Calculated properties

the Σ49 (9-14)[11-2] symmetric tilt grain boundary in bcc Ta; r²SCAN (remark: may include another fault beside the boundary; may depend on the cell's size); shortest Ta-Ta distance: 2.57 Å